Al(C2H5)2Cp adsorbed on Al-terminated θ-CuAl2(001) | optB88-vdW//rev-vdW-DF2 (remark: the same calculation in rev-vdW-DF2 missed its lab check) | formation energy (against Al(C2H5)2Cp(g)) -1.15 eV | formation energy relative to Al(s), CH4(g) and H2(g) 7.27 eV
low quartz (SiO2), P(i) | G0W0 from r2SCAN + r2SCAN relaxation energies (remark: a lower state may be missing; the host's gap may be too narrow; not converged with the cell's size; not checked against measurements) | (0/+) CTL above the VBM 4.48 eV | (-/0) CTL above the VBM 6.38 eV
MoO(HCl)N adsorbed on the Mo/N-terminated (001) surface of β-Mo2N | RPBE//rev-vdW-DF2 (remark: the same calculation in rev-vdW-DF2 missed its lab check; some starts fell apart, so it may be short-lived) | formation energy relative to Mo(s), HCl(g), NH3(g), H2O(g) and H2(g) 0.24 eV
amorphous 5:1:6 indium-gallium-zinc oxide, H atom (neighbours Zn at 1.78 Å (which has 4 O), Zn at 1.80 Å (4 O), In at 2.09 Å (4 O); nearest O at 2.27 and 2.37 Å) with the most spin in its sphere at interstitial H (charge 0; as H on metal; nearest metals Zn at 1.8 Å, Zn at 1.8 Å, In at 2.1 Å, Zn at 2.9 Å and In at 3.5 Å) | r2SCAN (remark: a learned potential made the glass; the structure isn't a minimum in HSE06; this form is never the stable one in HSE06) | isotropic hyperfine constant A_iso of ¹H 530 MHz | ¹H hyperfine interaction along the principal axis of weakest coupling 528 MHz | principal hyperfine parameter Aii of ¹H (second largest in magnitude) 529 MHz | strongest principal hyperfine coupling to the hydrogen-1 nucleus 532 MHz
bare W(110) slab, reaction TaCl5 → TaCl4* + Cl*, 1.13 nm² cell | r2SCAN+rVV10 (remark: not checked against measurements) | energy change from isolated reactants to adsorbed products, surface annealed -5.49 eV
Ir(111), with a quarter layer of O in fcc hollows (2×2), C atom (in CH3; bonded to 3 H, and to Ir of the surface; one of 2 alike) of reacted GaMe3 (split into CH3Ga (on Ir) and 2 × CH3 (on Ir)), coverage 0.98 per nm² | r2SCAN+rVV10 (remark: other products may be lower) | bond length d(C-H) 1.09 Å | distance from adsorbate C to the bonded surface Ir atom 2.11 Å | z − z(top heavy atom of the adsorbate-free surface) 1.0 Å
initial complex formed between RhCl3 and HI in the gas phase before the oxidative-addition step that yields RhHCl3I, singlet | PW6B95-D3(BJ)//ωB97X-D3(BJ) (remark: not checked against measurements; a ground state's spin is unsure) | ΔH_298 with respect to the isolated reactants -54.0 kJ mol⁻¹
N2 interstitial in melt-quenched amorphous InGaZnO4 (quench rate: 3 K/ps), charge 0, as an N2 molecule, with N bonded to no metal, and N bonded to no metal | r2SCAN (remark: a learned potential made the glass) | bond distance R_N–N 1.094 Å | highest harmonic frequency from a partial Hessian of the defect atoms only 2388 cm⁻¹ | average Bader charge of those N atoms -0.04 e
zinc-blende BP (F-43m), Hf on B's site, charge +1, Hf relaxed off the site, no free-carrier scattering, 1e20 defects/cm³ | HSE06 (partly with r2SCAN force constants) + T-matrix and Boltzmann transport (remark: the same calculation in r2SCAN missed its lab check on dopants that give free carriers; from a small supercell, whose images affect the defect strongly) | phonon thermal conductivity at 300 K with the defect's mass mismatch but unchanged force constants 133 W/(m K) | lattice thermal conductivity at 300 K with defect scattering from force-constant changes only 194 W/(m K)
amorphous WO3 with an OH density of 4.1 nm⁻², as a model of native W oxide, reaction Ru(tmm)(CO)3 → Ru(tmm)(CO)2* + CO (Ru(tmm)(CO)3 = tricarbonyl(trimethylenemethane)ruthenium) at a full inhibitor layer of butylphosphonic acid (bound by BuPO3H2 + OH* → PC4H10O3* + H2O; 1.4 per nm²), less one molecule per cell,, 1.46 nm² cell | r2SCAN+rVV10 (remark: an unconfirmed saddle; one patch of a glass that a learned potential made) | dTS(Ru–O), reacting atoms 2.65 Å | dTS(Ru–C), reacting atoms 2.61 Å
reaction between adsorbed H2O and one chlorine adatom yielding surface-bound HCl and OH on the Si-terminated (011) face of IrSi (axes chosen so that b < a < c) | harmonic transition-state theory on optB88-vdW//rev-vdW-DF2 (remark: the same calculation in rev-vdW-DF2 missed its lab check on barriers; only an estimate, as no saddle converged) | log10 k_fwd (s⁻¹ per site, unit coverages) at 200 °C 9.7 | log10 k_fwd (s⁻¹ per site, unit coverages) at 300 °C 10.3 | log10 k_fwd (s⁻¹ per site, unit coverages) at 400 °C 10.7 | log10 of the backward rate constant in site⁻¹ s⁻¹ at 300 °C and unit coverages 12.1
freestanding (001)-oriented antipolar Pbca HfO2 thin film with a thickness of 6 cation layers, indexed on a 10.0 × 5.2 × 5.0 Å cell, at -1.5% biaxial strain, bare | one-shot HSE06 on r2SCAN+rVV10 orbitals and geometries (remark: not checked against measurements; the k-mesh can miss a band edge) | ionisation energy (mean of both faces) 7.79 eV | average electron affinity (EA) of the top and bottom surfaces 2.51 eV | theoretical band gap Eg (counting any surface states) 5.28 eV
transfer of one hydrogen atom from HCOOH* to the surface, leaving HCOO*, on Ru(0001) initially covered with 1.9 EtCp groups/nm², 1.59 nm² cell | harmonic transition-state theory on RPBE//rev-vdW-DF2 | 200 °C forward rate constant, log10(k/s⁻¹) 12.4 | 300 °C forward rate constant, log10(k/s⁻¹) 12.6 | 400 °C forward rate constant, log10(k/s⁻¹) 12.7 | log10 of the backward rate constant in site⁻¹ s⁻¹ at 300 °C and unit coverages 4.0
C(0001) (graphite), one impact of a neutral 5 eV Ar atom, incident at 60° from the normal, on a line that passes 1.42 Å from C at the top and 1.17 Å from C at the top, slab at 0 K, at the moment of the greatest force on the projectile | r2SCAN molecular dynamics (remark: one trajectory, not a mean) | force acting on the projectile 3.2 eV/Å | projectile distance to the closest carbon atom 2.60 Å | vertical distance of the projectile below the host's top atom (negative above it) -2.25 Å
F on O's site in amorphous In-Ga-Zn oxide (In:Ga:Zn = 1:3:6), at an O site originally bonded to Zn at 1.97 Å, Zn at 1.97 Å, Zn at 1.98 Å, Zn at 2.07 Å | HISS (remark: a learned potential made the glass; not checked against measurements; one site in one model; the ion has left its site, so it's more like an interstitial near a neutral vacancy) | (-/+) CTL below the CBM -0.18 eV
gas-phase reaction Hf(NH2)4 → Hf(NH2)3 + NH2 | PBE0-D3(BJ) (remark: not checked against measurements) | BDE at 298 K 424.6 kJ mol⁻¹ | ΔS(298 K, 1 bar) for the reaction 155 J/(mol K)